Compound  Symmetry  System  Method  Remark  Result
LaLuSn6  P4/mmm  -  PBE  -  mean atomic volume 26.8 Å³/atom
O2PbSTi  Pmm2  -  PBEsol  -  mean atomic volume 15.9 Å³/atom
Cs2PtI6  Fm-3m  -  r2SCAN  doubtful  hole effective mass (harmonic mean over directions) 0.920 m_0
Fe2OSe  Cmmm  +1% biaxial strain in the (001) plane  PBEsol  -  longest center-to-vertex distance in the Fe coordination polyhedron 1.939 Å; out-of-plane strain normal to (001) -1.831 %
Pt3Se4Te2  P-3m1  -  rev-vdW-DF2  -  mean atomic volume 22.1 Å³/atom
Co2GeNi2Si3  Pm  -1.5% biaxial strain in the (001) plane  PBE  -  density of states N(E) averaged over approximately EF ± 0.2 eV 0.373 states/eV per atom; strain-induced change in total energy 5.496 meV atom⁻¹; half-trace of the in-plane stress tensor (compression negative) -4.660 GPa
PdSSe  Pca2_1  +0.8% biaxial strain in the (001) plane  rev-vdW-DF2  -  half-trace of the in-plane stress tensor (compression negative) 0.157 GPa
O5TaV  P2_1/m  +1% uniaxial strain along [100]  PBEsol  -  lattice parameter a 3.936 Å; unit-cell parameter b 3.715 Å; c 12.36 Å; D_calc 5.730 g/cm3; mean nearest-neighbor separation 1.795 Å; minimum first-shell coordination distance d_min of Ta 1.859 Å